DFT results

| formula | space group | case | method | remark | result | experiment |
|---|---|---|---|---|---|---|
| defective WZ Zn₀.₆₇Mg₀.₃₃O with an uncompensated vacancy fraction of 2.08% on the O sublattice | - | 0 GPa, Zn₃₂Mg₁₆O₄₇ quasirandom supercell, single configuration | LDA | not checked against measurements | a-axis lattice constant 3.195 Å; c 5.098 Å | - |
| layered hexagonal phase of GaN with an ytterbium cation fraction of 16.7%, constrained to stay flat | - | 0 GPa, Ga₄₀Yb₈N₄₈ quasirandom supercell, single configuration | LDA | not checked against measurements | a-axis lattice constant 3.386 Å; c 4.643 Å | - |
| perovskite (SrTiO₃)_4 cell with 2 H inserted interstitially and 1 of the Sr sites left empty | - | lowest-energy config. found, stress = 0, SG Cm, pseudocubic a ≤ b ≤ c | LDA | not checked against measurements | a-axis lattice constant 3.822 Å; b-axis lattice constant 3.835 Å; lattice constant c 3.909 Å; formula unit volume Vfu 57.30 Å³; avg. ∠M–X–M (X = anion linking MX₆ octahedra) 161.8 deg | - |
| vacancy-compensated, anion-doped Pca2₁ ZrO₂ with N on 3.12% of anion sites and 1.56% of O sites empty | - | epitaxial (111) film, in-plane biaxial strain of +2%, Zr₃₂O₆₁N₂ supercell | r²SCAN | not checked against measurements | a-axis lattice constant 5.328 Å; b lattice parameter 5.121 Å; c 5.139 Å | - |
| polar orthorhombic (space group No. 29) Hf₀.₅Zr₀.₅O₂ co-substituted with Al (12.5% of cation sites) and Ce (6.25% of cation sites) plus compensating O-site vacancies (3.12% of O sites) | - | 0 GPa, Hf₁₃Zr₁₃Al₄Ce₂O₆₂ quasirandom supercell, single configuration | PBEsol | not checked against measurements | a-axis lattice constant 5.239 Å; b lattice parameter 4.996 Å; c 5.067 Å | - |
| ZB AlN containing 4.17% magnesium and 2.08% vanadium (cation basis) | - | 0 GPa, Al₄₅Mg₂VN₄₈ quasirandom supercell, single configuration | r²SCAN+rVV10 | not checked against measurements | a-axis lattice constant 4.381 Å | - |
| layered h-Al₀.₇₅Sc₀.₂₅N (constrained flat) with 6.25 cat.% Mg and charge-compensating nitrogen vacancies (2.08% of N sites) | - | 0 GPa, Al₃₃Sc₁₂Mg₃N₄₇ quasirandom supercell, single configuration | LDA | not checked against measurements | a-axis lattice constant 3.395 Å; c 4.207 Å | - |
| Sr-doped polar orthorhombic HfO₂ (Pca2₁) with Sr on 3.12% of cation sites and charge-compensating vacancies on 1.56% of O sites | - | (111)-oriented film at 0% biaxial strain, single Hf₃₁SrO₆₃ special quasirandom structure | r²SCAN | not checked against measurements | a-axis lattice constant 5.259 Å; b lattice parameter 5.036 Å; c 5.082 Å | - |
| rutile TiO2 with 2 Sc for Ti and 1 O vacancy in 8 formula units | - | lowest arrangement found, (001) film at -2% biaxial strain, space group Imm2, the ideal rutile cell's axes a ≤ b | r²SCAN+rVV10 | not checked against measurements | a-axis lattice constant 4.547 Å; b-axis lattice constant 4.547 Å; lattice constant c 3.100 Å; formula unit volume Vfu 31.99 Å³; max. cell-angle deviation from 90° 3.5 deg | - |
| wurtzite Al0.75Sc0.25N with Si on 6.25% of the cation sites and compensating vacancies on 2.08% of the cation sites | - | stress-free, one quasi-random Al32Sc12Si3N48 cell | LDA | not checked against measurements | a-axis lattice constant 3.194 Å; c 4.939 Å | - |
| perovskite cell of 8 SrTiO₃ units with co-substitution of 1 Sr by La and 1 Ti by Ga | - | single quasirandom supercell with P1 symmetry at zero stress, pseudocubic axes a, b, c from shortest to longest | PBEsol | not checked against measurements | a-axis lattice constant 3.876 Å; b-axis lattice constant 3.886 Å; lattice constant c 3.901 Å; formula unit volume Vfu 58.77 Å³; avg. ∠M–X–M (X = anion linking MX₆ octahedra) 168.9 deg; max. cell-angle deviation from 90° 0.2 deg | - |
| VIr3 | Pm-3m | - | r²SCAN | - | cell parameter a 3.810 Å | a = 3.812 Å (L1_2) |
| layered hexagonal phase of Al₀.₆₇Sc₀.₃₃N with a boron cation fraction of 8.33%, constrained to stay flat | - | wz (0001) in-plane lattice, ε∥ = 0%, 1 SQS, Al₂₈Sc₁₆B₄N₄₈ | r²SCAN+rVV10 | not checked against measurements | a-axis lattice constant 3.245 Å; c 4.603 Å | - |
| polar o-HfO₂ with 6.25% of the cations replaced by Ce | - | (111)-oriented film at +2% biaxial strain, single Hf₃₀Ce₂O₆₄ special quasirandom structure | r²SCAN | not checked against measurements | a-axis lattice constant 5.316 Å; b lattice parameter 5.104 Å; c 5.123 Å | - |
| layered hexagonal phase of GaN with a boron cation fraction of 12.5%, constrained to stay flat | - | 0 GPa, Ga₄₂B₆N₄₈ quasirandom supercell, single configuration | r²SCAN+rVV10 | not checked against measurements | a-axis lattice constant 3.163 Å; c 5.062 Å | - |
| Hf₀.₅Zr₀.₅O₂ in space group Pca2₁ (No. 29) | - | (111)-oriented film at -3% biaxial strain, single Hf₁₆Zr₁₆O₆₄ special quasirandom structure | LDA | not checked against measurements | a-axis lattice constant 5.127 Å; b lattice parameter 4.948 Å; c 4.967 Å | - |